Computed values

MoTiN₂ in #194, (101̄1) surface plane / r2SCAN / work function Φ 2.90 eV
La23TcO24(O2)12 in Pm / r2SCAN / average volume per atom 15.4 A^3/atom